Simulation summary

According to r2SCAN+U, CuTi2O5 (C2/c) has a formation energy of -2.62 eV/atom.
According to r²SCAN, tetragonal Al₄Ga₂AgLa (P4/mmm, no. 123) has an unscreened plasma frequency of 3.76 eV, a root mean square (RMS) electron velocity on the Fermi surface of 6.46 ×10⁵ m/s, a resistivity–mean free path product (ρλ) of 24.9 ×10⁻¹⁶ Ω m², a minimum plasma frequency of 3.15 eV, a max. plasma freq. of 4.04 eV and a product of bulk resistivity and mean free path (ρ0λ) along the optimal axis of 22.3 ×10⁻¹⁶ Ω m².
According to r²SCAN, tetragonal Ag₂Mg₂La (I4/mmm, no. 139) has an unscreened Drude ħω_p of 5.26 eV, a smallest eigenvalue of the unscreened plasma frequency tensor of 5.01 eV, a lowest plasmon excitation energy of 10.32 eV, a plasmonic quality factor −ε1/ε2 at 633 nm of 0.93, a solar absorptivity of the opaque material of 29 % and a T_lum (film thickness 10 nm) of 38 %.
According to r²SCAN, tetragonal AlMnRu₂ (P4/mmm, no. 123) has an average Bader volume of Ru of 18.9 Å³, an average Bader volume of Mn of 9.8 Å³ and an average Bader volume of Al of 5.2 Å³.
According to r2SCAN+rVV10, α-ZrNCl (Pmmn) has an average Bader volume of Zr of 11.4 Å³, an average Bader volume of N of 15.4 Å³ and an average Bader volume of Cl of 32.1 Å³.
At the r²SCAN level, orthorhombic Ga₃Pd₄La₂ (Cmce, no. 64) shows a real part of the dielectric constant at a wavelength of 633 nm of -3.1 and an imaginary part of the dielectric function at 633 nm of 17.
According to r²SCAN, orthorhombic AlCa₃P₃ (Cmce, no. 64) has an average Bader volume of Ca of 14.5 Å³, an average Bader volume of Al of 5.9 Å³ and an average Bader volume of P of 38.1 Å³.
At the r²SCAN level, triclinic Al₂Ga₂Mg₇ (P1̄, no. 2) shows an average Bader volume of Mg of 8.5 Å³, an average Bader volume of Ga of 40.9 Å³ and an average Bader volume of Al of 43.2 Å³.
At the r²SCAN level, tetragonal Ni₉MnSb₂ (P4/mmm, no. 123) shows a bulk elastic modulus of 183 GPa.
According to r2SCAN shifted to the HSE06 gap+SOC, orthorhombic SnTl₂I₄ (Cmmm, no. 65) has a refractive index along the a axis at 589 nm of 2.69, an index of refraction along b at a wavelength of 589 nm of 2.66 and a refractive index for 589 nm light polarised parallel to the c-axis of 2.71.
According to r²SCAN, monoclinic TiMn₂Na₃S₆ (C2/m, no. 12) has a formation energy of -1.31 eV/atom.
At the r²SCAN level, monoclinic Pt₂NiMg₈ (C2/m, no. 12) shows an unscreened Drude ħω_p of 5.62 eV, a smallest eigenvalue of the unscreened plasma frequency tensor of 4.93 eV, a lowest plasmon excitation energy of 12.49 eV, a plasmonic quality factor −ε1/ε2 at 633 nm of 0.81, a solar absorptivity of the opaque material of 26 % and a T_lum (film thickness 10 nm) of 26 %.
According to r²SCAN, MgTiPd6 (P4/mmm) has a bulk elastic modulus of 164 GPa.
At the r2SCAN+rVV10 level, hexagonal Ba₅P₃H (P6₃/mcm, no. 193) shows a mass per unit volume of 4.73 g/cm³.
At the r2SCAN+U+rVV10 level, Ni3(PO4)2·8H2O (C2/m) shows a Ni 3d electron count per atom (filled states) of 8.2, a mean energy of the filled nickel 3d states measured from the valence band edge of -2.22 eV, a H 1s electron count per atom (filled states) of 0.4, a mean energy of the filled hydrogen 1s states measured from the valence band edge of -7.50 eV, a P 3p electron count per atom (filled states) of 1.1 and a mean energy of the filled phosphorus 3p states measured from the valence band edge of -5.30 eV.
According to r²SCAN, the 151Eu Mössbauer parameters of tetragonal EuFr₂F₄ (I4/mmm, no. 139) has an isomeric shift of Eu referred to EuF₃ of -13.1 mm/s, a signed quadrupole coupling constant (QCC) of Eu of -3.20 mm/s, a principal component of the electric field gradient at the europium site of -2.55 ×10²¹ V/m² and a europium electric field gradient (EFG) asymmetry parameter of 0.00.